crystal  space group  case  functional  remark  result
polycrystalline MnP-type NiSi interconnect line with no liner  -  aspect ratio 2, 295 K, diffuse walls, grain length = line width  r2SCAN + a Boltzmann-Landauer line model  not checked against measurements; some of the line model's inputs missed their lab checks; the grain boundaries' resistance may not be converged; the grain boundaries' resistance may depend on the cell  resistivity added by grain-boundary scattering (10 nm wide trench) 21.4 μΩ cm; resistivity added by grain-boundary scattering (20 nm wide trench) 10.7 μΩ cm
silicon vacancy (V_Si) near the interface of SiO$_2$ with (001)-oriented Si$_{0.75}$Ge$_{0.25}$ coherently strained to silicon  -  at a depth of 0.6 Å in the Si$_{0.75}$Ge$_{0.25}$ from interface 2, with 2 O + 2 Si as nearest neighbors  hybrid DFT (HSE06)  one site in one model; this method missed its lab check  Fermi-contact term A$_{iso}$ for Si-29, atom of highest spin density, q = +1 -215.8 MHz
Ca$_3$Ir$_4$Ge$_4$  I-43m, cubic  crystal structure from r2SCAN  HSE06 + Boltzmann transport with a constant mean free path  the same calculation in r2SCAN missed its lab check  ordinary low-field Hall coefficient R$_H$ at 295 K (negative for electrons) -2.44 ×10⁻¹⁰ m³/C
amorphous InGaZnO$_4$ with a low mass density of 5.53 g cm⁻³  -  Ga atom (bonded to 5 O; 3.77 Å from the defect) at interstitial H (charge -1; as H on metal; nearest metals In at 1.9 Å, In at 2.0 Å, Zn at 2.2 Å, Ga at 3.2 Å and Zn at 3.3 Å)  HSE06 on r2SCAN geometries  such values missed their lab check; a learned potential made the glass; usually not the lowest form at this charge  ⁷¹Ga NMR quadrupolar coupling parameter C_Q -22.5 MHz
clean Ru(0001) surface  -  reaction HfCp(NMe2)3 → C11H22HfN3* + H* (by C-H scission; HfCp(NMe2)3 = (cyclopentadienyl)tris(dimethylamido)hafnium) at a full inhibitor layer of hexafluoroacetylacetone (enol) (bound by Hhfac → C5HO2F6* + ½ H2; 2.5 per nm²), less one molecule per cell,, 10 Pa gas pressure, 1.57 nm² cell  transition-state theory on optB88-vdW//r2SCAN+rVV10  not checked against measurements; a product has no bond to the surface, and might desorb; assumes that the H is carried off; with estimated vibrations  log10(r$_{net}$ / s⁻¹) per site at 150 °C, competing reactions neglected 3.6; log10(r$_{net}$ / s⁻¹) per site at 250 °C, competing reactions neglected 4.1; log10(r$_{net}$ / s⁻¹) per site at 350 °C, competing reactions neglected 4.0
silicon (100) surface, initially bare with p(2×2) buckled dimers, after adsorption of 3.4 × 10¹⁴ HBr molecules/cm²  -  1.18 nm^2 surface supercell  r2SCAN+rVV10  from a provisional projection  ⟨ICOHP⟩ of Br–Si bonds, added Br bound to 1 Si -6.23 eV; ICOBI-derived mean bond order of Br–Si bonds formed by added Br having 1 Si in the first coordination shell 0.91
aqueous conversion of [Ni(C5H7O2)(OH)(H2O)3] (octahedral, triplet, ligand bound by 2 carbonyl O) to [Ni(C5H7O2)(OH)(H2O)2] (square pyramidal, triplet, ligand bound by 2 carbonyl O)  -  balanced by liquid water; ligand, in any protonation state: acetylacetonate  PBE0-D3(BJ)/SMD//B3LYP-D4 with no outer waters  not checked against measurements  change in standard Gibbs free energy at 25 °C 2.0 kJ mol⁻¹
the reaction Co(tmeda)Cl2(g) + 2 SiH3N(CH3)2(g) → CoSi2(s) + tmeda(g) + 2 HN(CH3)2(g) + H2(g) + 2 HCl(g)  -  tmeda: tetramethylethylenediamine  optB88-vdW//rev-vdW-DF2  this method missed its lab check, putting depositions too far uphill  reaction energy from total electronic energies 0.02 eV; thermodynamic driving force as ΔG of reaction at 200 °C, each gas at 1 bar -1.68 eV; thermodynamic driving force as ΔG of reaction at 300 °C, each gas at 1 bar -2.03 eV; thermodynamic driving force as ΔG of reaction at 400 °C, each gas at 1 bar -2.37 eV
amorphous oxide with a metal composition of In:Ga:Zn = 3:1:2  -  O atom (of a hydroxyl; neighbours Ga at 1.92 Å (which has 5 O), Zn at 2.07 Å (4 O), In at 2.52 Å (5 O); H at 0.992 Å; 0.99 Å from the defect) at interstitial H (charge +1; as a hydroxyl; nearest metals Zn at 2.3 Å, Ga at 2.4 Å, Zn at 2.7 Å, In at 2.8 Å and Ga at 2.9 Å), smeared by 1 eV, energy axis anchored to the peak position measured for ZnO  r2SCAN with a full core hole  not checked against measurements; a learned potential made the glass  O K-edge peak absorption cross section (single peak) 1.30 Mb
Al2O3  -  recoiling Al atom, corundum structure, bonded to 6 O, 190-atom cell at 0 K, kicked along [1 -0.12 -0.88 -0.05], 38° from pointing at a bonded neighbour, on a line that passes 0.8 Å from the Al atom 2.7 Å ahead, one trajectory after a recoil of 81 eV  DFT (r2SCAN)  not checked against measurements  max. PE over trajectory frames (perfect lattice taken as zero) 55.07 eV
non-crystalline HfO$_2$ with 6.7 surface OH groups per square nanometer  -  reaction [C5H13O2Si]* + HfCp(NMe2)3 → NMe2* + [C5H13O2Si]Hf(C5H5)(NMe2)2* (HfCp(NMe2)3 = (cyclopentadienyl)tris(dimethylamido)hafnium) at a full inhibitor layer of trimethoxy(propyl)silane (bound by Si(nPr)(OMe)3 + H* → SiC5H13O2* + CH4O; 2.5 per nm²), 10 Pa gas pressure, 1.19 nm² cell  transition-state theory on HSE06-D3(BJ)//r2SCAN+rVV10  not checked against measurements; from a constrained structure, not a true saddle; one patch of a glass that a learned potential made; with estimated vibrations  Arrhenius activation energy for reaction from the adsorbed state (250 °C) 3.21 eV; log10 of the forward rate constant from the adsorbed state (s⁻¹) at 250 °C -22.8; log10 of the reaction probability at 250 °C -35.9
a single Ir adatom on β-Si3N4(0001) with 6.0 Si-H and 6.0 NH per nm²  -  including any reaction with the surface  DFT-PBEsol  the same calculation in r2SCAN+rVV10 missed its lab check; it reacts with the surface, and a lower structure may well be missing  adatom adsorption energy vs. free atom, sign chosen so that positive means bound 4.67 eV